According to DFT (r2SCAN), YZr2O5Cl in P21/c has a computed least direct gap of 4.31 eV.
At the hybrid DFT (HSE06) level, LaYTiO5 in P21/m shows a computed least direct gap of 5.28 eV.
At the hybrid DFT (HSE06) level, YBiO4 in I41/a shows a computed least direct gap of 2.55 eV.
According to hybrid DFT (HSE06), Sb2Te2S in R-3m has a computed least direct gap of 0.47 eV and a computed band gap with spin-orbit coupling of 0.16 eV.
According to hybrid DFT (HSE06), sodium metagermanate (Na2GeO3) in C2/m has a computed least direct gap of 5.24 eV.
At the hybrid DFT (HSE06) level, marcasite-type OsAs2 shows a computed least direct gap of 1.61 eV and a computed band gap with spin-orbit coupling of 1.22 eV. Measurements on OsAs2 (Pnnm) find a band gap of 0.9 eV (C18).
According to DFT (r2SCAN), LiNbN2 in I-42d has a computed least direct gap of 2.56 eV.
According to hybrid DFT (HSE06), RbZnAlF6 in Imma has a computed least direct gap of 7.38 eV.
According to hybrid DFT (HSE06), BiScO2(OH)2 in Cm has a computed least direct gap of 3.32 eV.
At the hybrid DFT (HSE06) level, Rb3TlCu2Nb2O2Te6 in P-1 shows a computed least direct gap of 1.98 eV and a computed band gap with spin-orbit coupling of 1.90 eV.
According to hybrid DFT (HSE06), La2CuScO6 in P21/c has a computed least direct gap of 2.74 eV.
At the hybrid DFT (HSE06) level, ordered Mg0.7Cd0.3O in P4/mmm shows a computed least direct gap of 2.43 eV and a computed band gap with spin-orbit coupling of 1.51 eV.